optB88-vdW//rev-vdW-DF2 run on bond-breaking step H2O* → OH* + hydrogen adatom on ruthenium (0001) with a preadsorbed CH2CHCH2 density of 2.9 nm⁻², surface cell area 1.02 nm² (remark: the same calculation in rev-vdW-DF2 missed its lab check on clean surfaces' barriers; any barrier to entering the layer is left out) finished: transition-state level on the energy profile, with the gas-phase reactant as zero = 0.20 eV
optB88-vdW//rev-vdW-DF2 run on *MoO2Cl2 → *MoOCl2 + *O on Mo(321) predosed with silicon to 5.4 atoms nm⁻², surface cell area 1.11 nm² (remark: the same calculation in rev-vdW-DF2 missed its lab check on clean surfaces' barriers) finished: transition-state level on the energy profile, with the gas-phase reactant as zero = -3.53 eV, ΔETS relative to the clean surface (gas-phase reference for both) = 2.28 eV
RPBE//rev-vdW-DF2 run on bond-breaking step Ir(CH2CHCH2)3* → Ir(CH2CHCH2)2(CH2CCH2)* + hydrogen adatom on iridium (111) with a preadsorbed CO density of 5.6 nm⁻², surface cell area 1.61 nm² (remark: the barrier may be too low, as DFT didn't follow the whole path; any barrier to entering the layer is left out) finished: transition-state level on the energy profile, with the gas-phase reactant as zero = 1.63 eV